Within rev-vdW-DF2//r²SCAN+rVV10, the etch step (*O)3Si(NH2) + HF(g) → (*O)2SiF(NH2) + *OH (HF breaking the Si-O back bond) on α-SiO2 (cristobalite) (101) functionalized with 4.9 NH2 groups per nm² (1.63 nm² surface cell) (remark: r2SCAN+rVV10 missed its lab check on barriers; a higher saddle may lie on the way; the saddle covers only a later part of the step; the surface is metastable, as it has a lower form) is found to have an intrinsic activation barrier (referenced to the adsorbed reactants) of 1.40 eV and a barrier height relative to the separated reactants of 0.75 eV.
Within r²SCAN+rVV10, the reaction Si-H* + Zr(NEtMe)4 → Si-NEtMe* + ZrH(NEtMe)3 (ligand's swap with surface hydrogen) on Si(100)-(2×1):H (one H per dimer atom) (1.18 nm² supercell) (remark: not checked against measurements; crowded by its periodic images; the saddle covers only part of the step) is found to have a transition-state energy above the adsorbed reactants of 0.91 eV, an E_TS relative to the separated reactants of 0.04 eV and an activation barrier for the reverse reaction, starting from the adsorbed products of 0.56 eV.
The ligand transfer F* + Sn(acac)2 → acac* + SnF(acac), which hands acac to a top Hf atom (originally bonded to 6 F) on HfOF2 in amorphous form (1.39 nm² surface cell) was studied in ωB97M-V//r²SCAN+rVV10 (remark: r2SCAN+rVV10 missed its lab check on barriers; a lower path may exist; one site of one small amorphous model), where its ΔE‡ relative to the adsorbed state equals 0.20 eV, its TS energy relative to separated reactants equals -1.23 eV and its reverse activation barrier relative to the adsorbed products equals 0.63 eV.
Within rev-vdW-DF2 on r²SCAN+rVV10 geometries, the reaction Si-Si + CH3OH → Si-OCH3 + H-Si of one molecule with one Si-Si bond in hydrogenated amorphous silicon, with 10% H (modelled as H12Si108) (at one 2.38 Å bond picked as typical, with the attacked Si bonded to 4 Si, and the leaving Si to 4 Si at angles of 96°, 110° and 131° to the bond) (remark: barely checked against measurements; a learned potential made the glass; other bonds change too; probably about 0.2 eV too low, to judge by coupled cluster on molecules; the highest of 2 saddles) is found to have an energy barrier relative to the most stable pre-reaction complex at the bond of 2.66 eV.
Within PBE0-D3(BJ) on r²SCAN+rVV10 geometries, the reaction Zr-O + H2 → Zr-H + H-O of one molecule with one Zr-O bond in amorphous Zr2Al2O7 (at the bond with the lowest transition state found) (remark: barely checked against measurements; a learned potential made the glass; probably about 0.2 eV too low, to judge by coupled cluster on molecules; the search is unsure in glasses with a metal) is found to have an energy barrier relative to the most stable pre-reaction complex at the bond of 0.39 eV.
Within rev-vdW-DF2//r²SCAN+rVV10, the etch step (*Ge)SiCl3 + HF(g) → *GeH + SiCl3F(g) (HF breaking the last Si-Ge back bond) on H/Ge(111) at a coverage of one H on every top-layer Ge atom (1.25 nm² surface cell) (remark: r2SCAN+rVV10 missed its lab check on barriers) is found to have an intrinsic activation barrier (referenced to the adsorbed reactants) of 1.70 eV, a barrier height relative to the separated reactants of 1.50 eV and an E_a,rev (from adsorbed products) of 2.39 eV.
Within HSE06-D3(BJ)//r²SCAN+rVV10, the ligand transfer O* + MoF6 → O-MoF5* + F*, which hands F to a top Ti atom (originally bonded to 5 O) on uncovered (110) surface of TiO2 in the rutile structure (1.15 nm² surface cell) (remark: not checked against measurements; a barrierless path may exist; its electronic state is in doubt; sensitive to the slab's thickness) is found to have a ΔE‡ relative to the adsorbed state of 0.39 eV and an overall barrier height, max(E_j − E_i) for state j after state i of 0.39 eV.
The ligand transfer F* + TiCl4 → Cl* + TiFCl3, which hands Cl to a top Zr atom (originally bonded to 6 F; already with 1 Cl in place of as many F) on β-ZrF4(100) (1.54 nm² cell) was studied in ωB97M-V//r²SCAN+rVV10 (remark: r2SCAN+rVV10 missed its lab check on barriers; a higher saddle may lie on the way; a lower path may exist), where its ΔE‡ relative to the adsorbed state equals 0.89 eV, its TS energy relative to separated reactants equals 0.10 eV, its reverse activation barrier relative to the adsorbed products equals 0.45 eV and its highest overall barrier between any state and a later state, with the desorption step counted equals 1.06 eV.
The etch step (*N)SiF3 + H(g) → *N• + SiHF3(g) (H• breaking the last Si-N back bond, from the Si side; once the site has reacted with 2 HF) on (0001) surface of β-Si3N4 terminated by NH2 (6.0 nm⁻²) and NH (6.0 nm⁻²) (1.50 nm² surface cell) was studied in r²SCAN+rVV10 (remark: this method missed its lab check on barriers; a lower path may exist; any barrier to the etchant's arrival is left out; semilocal DFT tends to lower or remove radicals' barriers; the saddle covers only a later part of the step), where its intrinsic activation barrier (referenced to the adsorbed reactants) equals 0.74 eV, its barrier height relative to the separated reactants equals 0.61 eV and its maximum energy increase from any state to any later state along the reaction path, counting desorption equals 0.86 eV.
The reaction H* + H* → H2(g) (recombinative desorption) at two top atoms that face each other across a trough (In-H and N-H) on otherwise bare InN(10-10) (1.61 nm² surface cell) was studied in rev-vdW-DF2//r²SCAN+rVV10 (remark: r2SCAN+rVV10 missed its lab check on barriers), where its E_a equals 1.42 eV, its E_a,rev (from adsorbed products) equals 0.07 eV and its energetic span δE, max(E_j − E_i) with state j after state i, desorption included equals 1.44 eV.
Within ωB97M-V//r²SCAN+rVV10, the ligand transfer F* + NbCl5 → Cl* + NbFCl4, which hands Cl to a top Al atom (originally bonded to 6 F) on six-coordinate site of α-AlF3(01-12) (1.92 nm² surface cell) (remark: r2SCAN+rVV10 missed its lab check on barriers; a higher saddle may lie on the way; a lower path may exist) is found to have a ΔE‡ relative to the adsorbed state of 1.21 eV, a TS energy relative to separated reactants of -0.61 eV and a reverse activation barrier relative to the adsorbed products of 1.03 eV.
The reaction O-H* + Ga(tBu)3 → O-Ga(tBu)2* + isobutane (first ligand exchange) on hydroxylated β-Ga2O3 substrate, (010) face, OH site density 5.8 nm^-2 (terminal) and 5.8 nm^-2 (bridging) (1.37 nm² surface cell) was studied in RPBE//r²SCAN+rVV10 (remark: r2SCAN+rVV10 missed its lab check on barriers; a lower path may exist), where its transition-state energy relative to the adsorbed state equals 1.08 eV, its transition state energy with respect to the isolated reactants equals 2.01 eV, its E_a,rev (from adsorbed products) equals 2.60 eV and its energetic span δE, max(E_j − E_i) with state j after state i, desorption included equals 2.01 eV.
Within HSE06-D3(BJ)//r²SCAN+rVV10 with a ωB97M-V cluster correction, the reaction O-H* + WF6 → O-WF5* + HF (first ligand exchange) on Si0.5Ge0.5(100) bearing OH at every dimer Si and H at every dimer Ge, on alternate sides of the dimer row (1.22 nm² surface cell) (remark: r2SCAN+rVV10 missed its lab check on barriers; one random arrangement of the alloy) is found to have a transition-state energy relative to the adsorbed state of 0.76 eV, a transition state energy with respect to the isolated reactants of 0.11 eV, an E_a,rev (from adsorbed products) of 1.30 eV and an energetic span δE, max(E_j − E_i) with state j after state i, desorption included of 0.76 eV.
Within r²SCAN+rVV10, the reaction NH3(g) → NH2* + H* (dissociative adsorption; NH2 goes to the Ge atom and H to the Sn atom) at the two atoms of one dimer (bare Ge and bare Sn) on otherwise hydrogen-covered germanium (001)-(2×1) surface (2.56 nm² surface cell) (remark: this method missed its lab check on barriers) is found to have a transition-state energy relative to the adsorbed state of 1.57 eV, a transition state energy with respect to the isolated reactants of 0.42 eV and a reverse reaction barrier of 1.18 eV.
The etch step *Al + *OH + HF(g) + NH3(g) → *Al-F + H2O(g) + NH3(g) (HF turning OH into H2O, with NH3 as the proton's relay) on hydroxyl-covered α-phase Al2O3(1-102), terminal OH 4.1 nm⁻², bridging OH 4.1 nm⁻² (1.22 nm² surface cell) was studied in r²SCAN+rVV10 (remark: not checked against measurements; a barrierless path may exist; a higher saddle may lie on the way; the saddle covers only a later part of the step), where its reaction barrier relative to the initial structure of the pathway equals 0.49 eV and its barrier height relative to the separated reactants equals -2.61 eV.
The reaction O-H* + O-BCl2* → (O)2BCl* + HCl (later ligand exchange; following O-H* + BCl3 → O-BCl2* + HCl; the grafted B is bonded to two O of the surface) on hydroxylated monoclinic HfO2(001), with 7.6 bridging OH per nm² (1.06 nm² cell) was studied in HSE06-D3(BJ)//r²SCAN+rVV10 (remark: r2SCAN+rVV10 missed its lab check on barriers; a lower path may exist; the initial surface has a lower form; the products lie above the transition state; the saddle covers only part of the step), where its E_a equals 0.40 eV.
Within rev-vdW-DF2//r²SCAN+rVV10, the etch step *OH + *OH → *O + H2O(g) (H2O forming from OH and a neighbouring OH; once the site has reacted with 2 HF) on bare monoclinic ZrO2(001) (1.07 nm² cell) (remark: not checked against measurements; the initial surface may have a lower form; the surface is metastable, as it has a lower form) is found to have an E_a of 0.94 eV and an E_a,rev (from adsorbed products) of 0.06 eV.
Within ωB97M-V//r²SCAN+rVV10, the reaction OH* + NH3 → NH2* + H2O (surface group's replacement) on hydroxylated cubic bixbyite In2O3(111) with 3.4 bridging OH groups per nm² (1.78 nm² surface cell) (remark: not checked against measurements; the barrier may be largely the molecule's release from another site) is found to have a transition-state energy relative to the adsorbed state of 1.03 eV, a transition state energy with respect to the isolated reactants of -0.04 eV, an E_a,rev (from adsorbed products) of 0.41 eV and an energetic span δE, max(E_j − E_i) with state j after state i, desorption included of 1.36 eV.
Within rev-vdW-DF2 on r²SCAN+rVV10 geometries, the reaction Si-O + HF → Si-F + H-O of one molecule with one Si-O bond in amorphous CaMgSi2O6 network (for one 1.6 Å Si–O bond chosen for a low-energy transition state, attacked Si bonded to 4 O, leaving O bonded to 1 Si and 2 Ca at 94° and 134° to that bond) (remark: barely checked against measurements; a learned potential made the glass; other bonds change too; probably about 0.2 eV too low, to judge by coupled cluster on molecules; the search is unsure in glasses with a metal; includes the molecule's move from another atom, where it may react more easily; the attacked bond doesn't fully break) is found to have an energy barrier relative to the most stable pre-reaction complex at the bond of 0.60 eV.
Within RPBE//r²SCAN+rVV10, the reaction CH3* + H* → CH4(g) (recombinative desorption) at two bonded surface atoms (Ga-CH3 and N-H) on otherwise clean GaN(10-10), one Mg in the nearest like top site (not bonded to the site) (1.32 nm² surface cell) (remark: r2SCAN+rVV10 missed its lab check on barriers) is found to have an E_a of 2.25 eV and an E_a,rev (from adsorbed products) of 1.20 eV.
Within ωB97M-V//r²SCAN+rVV10, the ligand transfer F* + CH3COCl → Cl* + CH3COF, which hands Cl to a top Li atom (originally bonded to 5 F) on LiF(100) (1.18 nm² surface cell) (remark: r2SCAN+rVV10 missed its lab check on barriers; a lower path may exist; the saddle may be that of another motion) is found to have a ΔE‡ relative to the adsorbed state of 1.27 eV, a TS energy relative to separated reactants of 0.88 eV, a reverse activation barrier relative to the adsorbed products of 1.33 eV and a highest overall barrier between any state and a later state, with the desorption step counted of 1.27 eV.
The etch step *ReCl2 + *Cl → ReCl3(g) (the Re is an adatom, and takes Cl from the terrace) on Re(0001) + 3.8 Cl nm⁻² (terrace) (1.05 nm² surface cell) was studied in rev-vdW-DF2//r²SCAN+rVV10 (remark: not checked against measurements; a lower path may exist; the products lie above the transition state; the saddle covers only part of the step; the saddle may be that of another motion), where its E_a equals 0.42 eV.
Within HSE06-D3(BJ)//r²SCAN+rVV10, the ligand transfer F* + SiCl3(CH3) → Cl* + SiFCl2(CH3), which hands Cl to a top Hf atom (originally bonded to 6 F) on HfF4(100) (1.52 nm² surface cell) (remark: r2SCAN+rVV10 missed its lab check on barriers) is found to have a ΔE‡ relative to the adsorbed state of 0.85 eV, a TS energy relative to separated reactants of 0.13 eV and a reverse activation barrier relative to the adsorbed products of 0.91 eV.
Within r²SCAN+rVV10, the etch step (*C)2(*CH)CH + H(g) → (*C)(*CH)CH2 + *C• (H• breaking the C-C back bond) on diamond(100)-(2×1), with one H on each dimer atom (1.01 nm² cell) (remark: this method missed its lab check on barriers; semilocal DFT tends to lower or remove radicals' barriers) is found to have a ΔE‡ relative to the adsorbed state of 1.57 eV, a TS energy relative to separated reactants of 1.48 eV, an E_a,rev of 0.97 eV and an overall barrier height, max(E_j − E_i) for state j after state i of 1.57 eV.
Within ωB97M-V//r²SCAN+rVV10, the reaction O-H* + Ti(NMe2)4 → O-Ti(NMe2)3* + HNMe2 (first ligand exchange) on hydroxylated bixbyite Y2O3(111), with 3.1 bridging OH per nm² (1.94 nm² cell) (remark: r2SCAN+rVV10 missed its lab check on barriers; a higher saddle may lie on the way; other bonds change too) is found to have a transition-state energy relative to the adsorbed state of 1.32 eV and an energetic span δE, max(E_j − E_i) with state j after state i, desorption included of 1.32 eV.
Within r²SCAN+rVV10, the ligand transfer F* + ZrCl4 → Cl* + ZrFCl3, which hands Cl to a top La atom (originally bonded to 9 F) on LaF3(0001) (1.33 nm² cell) (remark: this method missed its lab check on barriers; a higher saddle may lie on the way; a lower path may exist) is found to have a ΔE‡ relative to the adsorbed state of 0.59 eV, a TS energy relative to separated reactants of -1.54 eV, a reverse activation barrier relative to the adsorbed products of 0.56 eV and a highest overall barrier between any state and a later state, with the desorption step counted of 1.77 eV.
Within RPBE//r²SCAN+rVV10, the reaction GeH4(g) → GeH3* + H* (dissociative adsorption) at the two atoms of one dimer (bare As and bare As) on β phase of the clean GaAs(001)-c(4×4) surface (central member of a block of dimers, supercell area 1.28 nm²) (remark: r2SCAN+rVV10 missed its lab check on barriers) is found to have a transition-state energy relative to the adsorbed state of 1.61 eV, a transition state energy with respect to the isolated reactants of 1.79 eV and an overall kinetic barrier (largest cumulative energy climb between any state and a later one) of 1.79 eV.